First-principles data

Task: estimate the r2SCAN+U result for VMnMgF6 (P42nm).
Answer: Mn quadrupolar coupling magnitude 19.8 MHz, highest ν_NQR(Mn) 5.94 MHz, vanadium electric field gradient (V_zz) 1.26 ×10²¹ V/m², electric field gradient asymmetry η at the vanadium nucleus 0.86, V quadrupolar coupling magnitude 1.59 MHz and highest ν_NQR(V) 0.313 MHz

Task: estimate the r2SCAN+rVV10 result for CeLa3Rb4Se8 (R-3m).
Answer: bulk modulus 36 GPa

Task: estimate the r2SCAN result for In6Au4Sr (I-42m).
Answer: average volume of strontium atoms by Bader partitioning 20.0 Å^3, average volume of gold atoms by Bader partitioning 28.3 Å^3 and average volume of indium atoms by Bader partitioning 24.2 Å^3

Q: What does r2SCAN give for VTa3Ca3N8 (R-3m)?
A: The calcium electric field gradient (V_zz) is -3.53 ×10²¹ V/m², the electric field gradient asymmetry η at the calcium nucleus is 0.21, the Ca quadrupolar coupling magnitude is 3.49 MHz, the highest ν_NQR(Ca) is 0.744 MHz, the tantalum electric field gradient (V_zz) is 11.9 ×10²¹ V/m² and the electric field gradient asymmetry η at the tantalum nucleus is 0.41.